First-principles data

compound & theory & remark & result \\
\hline
a-Co$_{0.54}$Fe$_{0.31}$Hf$_{0.15}$ & DFT (r2SCAN) & a learned potential made the glass; some cells are partly ordered & specific heat capacity in the harmonic approximation at 500 K 0.320 kJ/(kg K); specific heat capacity in the harmonic approximation at 600 K 0.323 kJ/(kg K) \\
melt-quenched amorphous Nb$_{0.83}$Ta$_{0.17}$O$_{x}$ & r2SCAN+rVV10 & a learned potential made the glass & specific heat capacity in the harmonic approximation at 100 K 0.186 kJ/(kg K); specific heat capacity in the harmonic approximation at 150 K 0.277 kJ/(kg K); specific heat capacity in the harmonic approximation at 200 K 0.347 kJ/(kg K); specific heat capacity in the harmonic approximation at 250 K 0.399 kJ/(kg K); specific heat capacity in the harmonic approximation at 300 K 0.438 kJ/(kg K); specific heat capacity in the harmonic approximation at 400 K 0.489 kJ/(kg K) \\
melt-quenched amorphous S$_{0.66}$In$_{0.2}$Ga$_{0.08}$Se$_{0.06}$ & r2SCAN+rVV10 & a learned potential made the glass & specific heat capacity in the harmonic approximation at 500 K 0.441 kJ/(kg K); specific heat capacity in the harmonic approximation at 600 K 0.446 kJ/(kg K) \\
melt-quenched amorphous aluminum silicon oxynitride (Si/(Al+Si) = 0.11, N/(N+O) = 0.42) & r2SCAN+rVV10 & a learned potential made the glass & specific heat capacity in the harmonic approximation at 500 K 1.00 kJ/(kg K); specific heat capacity in the harmonic approximation at 600 K 1.06 kJ/(kg K) \\
melt-quenched amorphous Te$_{0.72}$In$_{0.2}$As$_{0.08}$ & r2SCAN+rVV10 & a learned potential made the glass & specific heat capacity in the harmonic approximation at 500 K 0.205 kJ/(kg K); specific heat capacity in the harmonic approximation at 600 K 0.205 kJ/(kg K) \\
a-Ta$_{0.56}$Au$_{0.35}$Ti$_{0.09}$ & DFT (r2SCAN) & a learned potential made the glass; some cells are partly ordered & specific heat capacity in the harmonic approximation at 100 K 0.110 kJ/(kg K); specific heat capacity in the harmonic approximation at 150 K 0.126 kJ/(kg K); specific heat capacity in the harmonic approximation at 200 K 0.133 kJ/(kg K); specific heat capacity in the harmonic approximation at 250 K 0.136 kJ/(kg K); specific heat capacity in the harmonic approximation at 300 K 0.138 kJ/(kg K); specific heat capacity in the harmonic approximation at 400 K 0.140 kJ/(kg K) \\
melt-quenched amorphous Al$_{0.61}$Hf$_{0.18}$Si$_{0.14}$Zr$_{0.07}$O$_{1.7}$ & r2SCAN+rVV10 & a learned potential made the glass & specific heat capacity in the harmonic approximation at 100 K 0.167 kJ/(kg K); specific heat capacity in the harmonic approximation at 150 K 0.280 kJ/(kg K); specific heat capacity in the harmonic approximation at 200 K 0.377 kJ/(kg K); specific heat capacity in the harmonic approximation at 250 K 0.456 kJ/(kg K); specific heat capacity in the harmonic approximation at 300 K 0.518 kJ/(kg K); specific heat capacity in the harmonic approximation at 400 K 0.604 kJ/(kg K) \\
melt-quenched amorphous Se$_{0.75}$Sb$_{0.13}$As$_{0.06}$Ge$_{0.06}$ & r2SCAN+rVV10 & a learned potential made the glass & specific heat capacity in the harmonic approximation at 100 K 0.216 kJ/(kg K); specific heat capacity in the harmonic approximation at 150 K 0.252 kJ/(kg K); specific heat capacity in the harmonic approximation at 200 K 0.270 kJ/(kg K); specific heat capacity in the harmonic approximation at 250 K 0.279 kJ/(kg K); specific heat capacity in the harmonic approximation at 300 K 0.284 kJ/(kg K); specific heat capacity in the harmonic approximation at 400 K 0.290 kJ/(kg K) \\
melt-quenched amorphous Se$_{0.5}$Te$_{0.45}$Ge$_{0.05}$ & r2SCAN+rVV10 & a learned potential made the glass & specific heat capacity in the harmonic approximation at 500 K 0.245 kJ/(kg K); specific heat capacity in the harmonic approximation at 600 K 0.246 kJ/(kg K) \\
melt-quenched amorphous hafnium aluminum oxynitride (Al/(Hf+Al) = 0.24, N/(N+O) = 0.5) & r2SCAN+rVV10 & a learned potential made the glass & specific heat capacity in the harmonic approximation at 500 K 0.334 kJ/(kg K); specific heat capacity in the harmonic approximation at 600 K 0.346 kJ/(kg K) \\
amorphous In57Ga33Si10 oxide & r2SCAN+rVV10 & a learned potential made the glass & specific heat capacity in the harmonic approximation at 100 K 0.182 kJ/(kg K); specific heat capacity in the harmonic approximation at 150 K 0.264 kJ/(kg K); specific heat capacity in the harmonic approximation at 200 K 0.328 kJ/(kg K); specific heat capacity in the harmonic approximation at 250 K 0.376 kJ/(kg K); specific heat capacity in the harmonic approximation at 300 K 0.412 kJ/(kg K); specific heat capacity in the harmonic approximation at 400 K 0.459 kJ/(kg K) \\
melt-quenched amorphous Ge$_{0.49}$Se$_{0.33}$Sb$_{0.18}$ & r2SCAN+rVV10 & a learned potential made the glass & specific heat capacity in the harmonic approximation at 100 K 0.210 kJ/(kg K); specific heat capacity in the harmonic approximation at 150 K 0.250 kJ/(kg K); specific heat capacity in the harmonic approximation at 200 K 0.269 kJ/(kg K); specific heat capacity in the harmonic approximation at 250 K 0.279 kJ/(kg K); specific heat capacity in the harmonic approximation at 300 K 0.285 kJ/(kg K); specific heat capacity in the harmonic approximation at 400 K 0.290 kJ/(kg K) \\